Calculated properties

Q: What does ωB97M-V//ωB97X-D3(BJ) give for the gas-phase dissociative electron attachment e⁻ + AlMe2Et → AlMe2⁻ + C2H5 (remark: not checked against measurements)?
A: The thermodynamic threshold (T = 0 K) is 2.44 eV.